Simulation summary

Crystal & Space group & Method & Result \\
\hline
tetragonal PaPSe & I4/mmm & DFT-r2SCAN & N(EF) with SOC 1.04 per eV per atom \\
tetragonal Y₂AuAl & P4/mmm & DFT-r2SCAN & N(EF) with SOC 0.64 per eV per atom \\
RaInSb & Pnma & r2SCAN+rVV10 & N(EF) with SOC 0.06 per eV per atom \\
orthorhombic BaPt₂Ga & Pmmn & DFT-r2SCAN & N(EF) with SOC 0.33 per eV per atom \\
hexagonal Zr₆IrAl₂ & P6̄2m & DFT-r2SCAN & N(EF) with SOC 1.13 per eV per atom; cohesive energy including spin-orbit coupling 5.74 eV atom⁻¹ \\
monoclinic Sc₄SnTe₄ & C2/m & r2SCAN+rVV10 & N(EF) with SOC 0.15 per eV per atom \\
tetragonal FePt₈ & I4/mmm & DFT-r2SCAN & N(EF) with SOC 0.89 per eV per atom; cohesive energy including spin-orbit coupling 5.24 eV atom⁻¹ \\
orthorhombic Fe₂NiPt₃ & Cmmm & DFT-r2SCAN & N(EF) with SOC 0.69 per eV per atom; cohesive energy including spin-orbit coupling 5.16 eV atom⁻¹ \\
tetragonal TiAlSb & I4/mmm & DFT-r2SCAN & N(EF) with SOC 0.33 per eV per atom \\
monoclinic Sr₂Ir₂In₃Sn & Cm & DFT-r2SCAN & N(EF) with SOC 0.45 per eV per atom \\
tetragonal ordered Hf₀.₅Zr₁.₅Ag & P4mm & DFT-r2SCAN & N(EF) with SOC 0.47 per eV per atom \\
tetragonal Y₂Au₄Ga₃Ge & P4̄m2 & DFT-r2SCAN & N(EF) with SOC 0.38 per eV per atom \\
Ba2Au3ZnIn4 & P-4m2 & DFT-r2SCAN & N(EF) with SOC 0.52 per eV per atom \\
monoclinic MgPtGa₆ & C2/m & DFT-r2SCAN & N(EF) with SOC 0.32 per eV per atom \\
monoclinic Tl₂ZnV₃F₁₂ & C2/m & r2SCAN+U & N(EF) with SOC 0.13 per eV per atom \\
triclinic Ru₂Rh₅Pt₂ & P1̄ & DFT-r2SCAN & N(EF) with SOC 1.12 per eV per atom; cohesive energy including spin-orbit coupling 5.43 eV atom⁻¹ \\